| Compound | Case | Theory | Remark | Result |
|---|---|---|---|---|
| cleavage of the Ge-H bond of GeH(SiH3)2-H (a cluster model of SiGe) by OH⁻ with N(CH3)4⁺ in aqueous solution | 3 further explicit waters, etchant at 1 mol/L, its parts already together, direct path with no adduct | ωB97M-V/C-PCM//B3LYP-D4 | this method missed its lab check | Gibbs energy of the reactant complex relative to the separated reactants (25 °C) 38.1 kJ/mol; Gibbs energy of the intermediate relative to the separated reactants (with the bond broken and a new group on the center, 25 °C) 105.1 kJ/mol; Gibbs energy of the second transition state relative to the separated reactants (H transfer, 25 °C) 103.6 kJ/mol; Gibbs energy of the product complex relative to the separated reactants (25 °C) 16.2 kJ/mol |
| water attack on cluster-modeled InP (In(OH)2(H2O)-PH2) with In-P bond rupture in aqueous solution | 3 further explicit waters, in pure water, hydrolysis | LC-ωPBE-D3(BJ)/SMD//B3LYP-D4 | this method missed its lab check; includes the metal's uptake of water; the metal may hold too few waters | Gibbs energy of the reactant complex relative to the separated reactants (25 °C) -6.8 kJ/mol; Gibbs energy of the product complex relative to the separated reactants (25 °C) 20.0 kJ/mol |
| the aqueous cleavage of the Ge-Si bond of Ge(SiH3)2(OH)-SiH3 (a cluster model of SiGe) by acid hydrolysis with H3O⁺ | 3 further explicit waters, etchant at 1 mol/L, direct path with no adduct | LC-ωPBE-D3(BJ)/SMD//B3LYP-D4 | this method missed its lab check; probably too high, as the hydronium must stay beside the bond | Gibbs energy of the reactant complex relative to the separated reactants (25 °C) 21.4 kJ/mol; Gibbs energy of the transition state relative to the separated reactants (Ge-O forms, Ge-Si breaks and H transfer, 25 °C) 191.1 kJ/mol; Gibbs energy of the product complex relative to the separated reactants (25 °C) 17.9 kJ/mol |
| Si-N bond scission by aqueous H3PO4 in Si(OH)3-NHSiH3 (a model cluster for Si3N4) | 6 further explicit waters, etchant at 1 mol/L, associative path | ωB97M-V/C-PCM//B3LYP-D4 | this method missed its lab check | Gibbs energy of the reactant complex relative to the separated reactants (25 °C) 27.8 kJ/mol; Gibbs energy of the first transition state relative to the separated reactants (Si-O forms, 25 °C) 41.5 kJ/mol; Gibbs energy of the intermediate relative to the separated reactants (adduct, 25 °C) 8.9 kJ/mol; Gibbs energy of the second transition state relative to the separated reactants (Si-N breaks, 25 °C) 38.6 kJ/mol; Gibbs energy of the product complex relative to the separated reactants (25 °C) -22.9 kJ/mol |
| the aqueous cleavage of the Si-N bond of Si(NH2)(OH)2-N(SiH3)2 (a cluster model of silicon nitride) by HF2⁻ with NH4⁺ | 3 further explicit waters, etchant at 1 mol/L, its parts already together, associative path | ωB97M-V/C-PCM//B3LYP-D4 | this method missed its lab check | Gibbs energy of the reactant complex relative to the separated reactants (25 °C) 14.2 kJ/mol; Gibbs energy of the first transition state relative to the separated reactants (Si-F forms, 25 °C) 34.1 kJ/mol; Gibbs energy of the first intermediate relative to the separated reactants (adduct, 25 °C) -11.1 kJ/mol; Gibbs energy of the second transition state relative to the separated reactants (Si-F forms, 25 °C) 16.6 kJ/mol; Gibbs energy of the second intermediate relative to the separated reactants (adduct, 25 °C) -19.3 kJ/mol; Gibbs energy of the third transition state relative to the separated reactants (H transfer, 25 °C) 5.0 kJ/mol |
| NH3-assisted hydrolysis of the Ge-H bond in GeH(SiH3)2-H, a SiGe cluster model, in water | 3 further explicit waters, etchant at 1 mol/L, direct path with no adduct | ωB97M-V/SMD//B3LYP-D4 | this method missed its lab check | Gibbs energy of the reactant complex relative to the separated reactants (25 °C) 28.7 kJ/mol; Gibbs energy of the transition state relative to the separated reactants (Ge-O forms, Ge-H breaks and H transfer, 25 °C) 146.5 kJ/mol; Gibbs energy of the product complex relative to the separated reactants (25 °C) 32.7 kJ/mol |
| Si-N bond scission by aqueous H3PO4 in Si(NH2)2(OH)-NHSiH3 (a model cluster for Si3N4) | 1 further explicit water, etchant at 1 mol/L, associative path | ωB97M-V/SMD//B3LYP-D4 | this method missed its lab check | Gibbs energy of the reactant complex relative to the separated reactants (25 °C) -20.0 kJ/mol; Gibbs energy of the first intermediate relative to the separated reactants (adduct, 25 °C) -64.0 kJ/mol; Gibbs energy of the second transition state relative to the separated reactants (2 H transfers, 25 °C) -28.0 kJ/mol; Gibbs energy of the second intermediate relative to the separated reactants (adduct, 25 °C) -43.7 kJ/mol; Gibbs energy of the third transition state relative to the separated reactants (H transfer, 25 °C) -23.3 kJ/mol; Gibbs energy of the third intermediate relative to the separated reactants (adduct, 25 °C) -45.3 kJ/mol |
| breaking of the Si-N bond of the SiN_x model cluster Si(NH2)2(OH)-N(SiH3)2 by the H3PO4/H3O⁺ pair in water | 3 further explicit waters, etchant at 1 mol/L, its parts already together, associative path | ωB97M-V/C-PCM//B3LYP-D4 | this method missed its lab check | Gibbs energy of the reactant complex relative to the separated reactants (25 °C) -7.1 kJ/mol; Gibbs energy of the first intermediate relative to the separated reactants (adduct, 25 °C) -27.7 kJ/mol; Gibbs energy of the second transition state relative to the separated reactants (H transfer, 25 °C) -20.8 kJ/mol; Gibbs energy of the second intermediate relative to the separated reactants (adduct, 25 °C) -64.9 kJ/mol; Gibbs energy of the third transition state relative to the separated reactants (Si-O forms and H transfer, 25 °C) -22.1 kJ/mol; Gibbs energy of the third intermediate relative to the separated reactants (adduct, 25 °C) -59.8 kJ/mol |
| aqueous acid attack by H3O⁺ on cluster-modeled ZnS (Zn(OH)(H2O)2-SH) with hydrolytic Zn-S bond rupture | 3 further explicit waters, etchant at 1 mol/L, hydrolysis | ωB97M-V/SMD//B3LYP-D4 | this method missed its lab check; includes the metal's uptake of water; the metal may hold too few waters | Gibbs energy of the reactant complex relative to the separated reactants (25 °C) -42.5 kJ/mol; Gibbs energy of the transition state relative to the separated reactants (Zn-S breaks, 25 °C) 13.1 kJ/mol; Gibbs energy of the product complex relative to the separated reactants (25 °C) -8.1 kJ/mol |
| aqueous H2O2–HCl oxidation of the Ge–H bond of Ge(SiH3)3–H as a molecular model of SiGe | 3 further explicit waters, etchant at 1 mol/L, its parts already together, one-step oxidation | ωB97M-V/C-PCM//B3LYP-D4 | this method missed its lab check | Gibbs energy of the reactant complex relative to the separated reactants (25 °C) 38.9 kJ/mol; Gibbs energy of the transition state relative to the separated reactants (Ge-O forms, H-O forms, Ge-H breaks, O-O breaks and H transfer, 25 °C) 125.7 kJ/mol; Gibbs energy of the product complex relative to the separated reactants (25 °C) -369.4 kJ/mol |
| aqueous acid attack by H3O⁺ on cluster-modeled SiO2 (Si(OH)3-OSi(OH)2F) with hydrolytic Si-O bond rupture | 3 further explicit waters, etchant at 1 mol/L, associative path | ωB97M-V/SMD//B3LYP-D4 | this method missed its lab check; probably too high, as the hydronium must stay beside the bond | Gibbs energy of the reactant complex relative to the separated reactants (25 °C) 35.2 kJ/mol; Gibbs energy of the first transition state relative to the separated reactants (Si-O forms and H transfer, 25 °C) 65.5 kJ/mol; Gibbs energy of the first intermediate relative to the separated reactants (adduct, 25 °C) 59.4 kJ/mol; Gibbs energy of the second transition state relative to the separated reactants (2 H transfers, 25 °C) 84.8 kJ/mol; Gibbs energy of the second intermediate relative to the separated reactants (adduct, 25 °C) 84.6 kJ/mol; Gibbs energy of the product complex relative to the separated reactants (25 °C) 52.2 kJ/mol |
| the aqueous cleavage of the B-O bond of B(OH)F-OSi(OH)3 (a cluster model of borosilicate glass) by H2F3⁻ | 3 further explicit waters, etchant at 1 mol/L, associative path | LC-ωPBE-D3(BJ)/SMD//B3LYP-D4 | this method missed its lab check | Gibbs energy of the reactant complex relative to the separated reactants (25 °C) 15.8 kJ/mol; Gibbs energy of the first transition state relative to the separated reactants (B-F forms and 2 H transfers, 25 °C) 31.4 kJ/mol; Gibbs energy of the intermediate relative to the separated reactants (adduct, 25 °C) -20.2 kJ/mol; Gibbs energy of the product complex relative to the separated reactants (25 °C) -15.3 kJ/mol |